DFT results

GGA-PBEsol predicts that beta-Al2TiO5 (Cmcm) (+1.5% biaxial strain in the (100) plane, other dimensions held) has a lowest zone-center optical phonon frequency (negative if imaginary) of 143.5 cm^-1, a mean clamped-ion dielectric constant of 4.178 and a zero-frequency electronic refractive index (directional average) of 2.044. When unstrained Al2TiO5 (orthorhombic, Cmcm) is measured, the refractive index is 2.04 (at 589 nm, greatest principal value).
HSE predicts that BiCd6Ba2Sb (Amm2) has a V/N of 30.1 Å^3/atom.